formula, case, functional, remark, result
the aqueous cleavage of the Si-C bond of Si(OH)2-CH2 in the ring Si(OH)2CH2(SiH2CH2) (a cluster model of SiC or SiCO) by acid hydrolysis with H3O⁺, "3 further explicit waters, etchant at 1 mol/L, direct path with no adduct", ωB97M-V/SMD//B3LYP-D4, "this method missed its lab check; probably too high, as the hydronium must stay beside the bond", "electronic energy ΔE of the prereaction complex referenced to the free reactants -35.3 kJ/mol; electronic energy of the transition state relative to the separated reactants, Si-O forms, Si-C breaks and H transfer 54.8 kJ/mol; electronic energy ΔE of the product complex referenced to the free reactants -197.6 kJ/mol"
the aqueous cleavage of the Si-H bond of SiH(SiH3)(OH)-H (a cluster model of silicon) by OH⁻, "3 further explicit waters, etchant at 1 mol/L, associative path", ωB97M-V/SMD//B3LYP-D4, this method missed its lab check, "electronic energy ΔE of the prereaction complex referenced to the free reactants -76.3 kJ/mol; ΔE‡_el (separated reactants → TS1, Si-O bond formation) -33.2 kJ/mol; ΔE_elec of the first intermediate (adduct) vs. separated reactants -62.2 kJ/mol; ΔE(TS2, Si–H cleavage) relative to separated reactants -28.8 kJ/mol; electronic energy of the bond-cleaved second intermediate (new substituent at the center) measured from the reactants at infinite separation -40.7 kJ/mol; ΔE(TS3, H transfer) relative to isolated reactants -33.4 kJ/mol"